DFT results

DFT-LDA run on trigonal ZrPd2O6 (P-31m), silver at the palladium position (Ag_Pd), sublattice concentration 1/6 (remark: doubtful: it includes the strain energy of another functional's geometry) finished: substitutional energy = 2.44 eV
r²SCAN run on Pt2ZnGe2, (11-20) slab, roughly 9 angstroms thick, using the ordered phase's crystallographic axes, outermost platinum atoms replaced by nickel finished: workfunction = 4.51 eV
GGA-PBEsol run on trigonal SrRuNiO6 (P312), (11-20) slab, t_film = 5.0 Å finished: E_surf = 0.71 J/m^2
r2SCAN+SOC run on hexagonal TaSn2 (P6422), (0001) slab, t_film = 7.4 Å finished: E_surf = 1.30 J/m^2
LDA (VWN) run on rhombohedral AgSb2Te4 (R-3m), 2D form, 2L finished: density of states N(E) averaged over approximately E_F ± 0.2 eV = 0.497 states/eV per atom
r²SCAN run on tetragonal TiAg2Al (P4/mmm), (110) slab, t_film = 4.2 Å (remark: doubtful) finished: near-E_F spin polarization = -1.17 %
BEEF-vdW run on HfCl2Br2 (P2/c) finished: enthalpy of formation = -1.80 eV per atom
MS1 run on rhombohedral Sb10Se3 (R-3m), neutral antimony vacancy (V_Sb) (site 3 of 5), antimony-rich, 52 atoms/cell (remark: doubtful: it includes the strain energy of another functional's geometry) finished: defect formation enthalpy ΔH_f = 1.95 eV
DFT-LDA run on tetragonal ScNi2Zn (P4/mmm), (110) slab, t_film = 4.4 Å (remark: doubtful: it includes the strain energy of another functional's geometry) finished: E_surf = 1.58 J/m^2
HSE run on triclinic In4Ga2P3Sb3 (P1), neutral indium vacancy (V_In) (site 1 of 4), 36-atom supercell finished: density of states N(E) averaged over approximately E_F ± 0.4 eV = 0.186 states/eV per atom
GGA-PBEsol run on rhombohedral Co2PdNi2 (R-3m) finished: speed of sound (shear waves, polycrystal) = 3.187 km/s, elastic Debye temperature θ_D = 471.2 K
GGA-PBEsol run on orthorhombic Hf3Co2Ni2Si5 (Pmm2), neutral hafnium vacancy (V_Hf) (site 2 of 2), 24-site supercell, all Δμ = 0 relative to the elemental phases finished: defect formation enthalpy ΔH_f = 3.33 eV